Computed values

AgBr2F2Sb (space group P4mm, #99); revPBE+D3(BJ); DOS near EF (about ±0.2 eV): 0.101 states/eV per atom